DFT results

Task: estimate the DFT (r2SCAN) result for Zn3In2O6 [P1].
Answer: high-frequency dielectric constant ε_∞ (r2SCAN) 4.39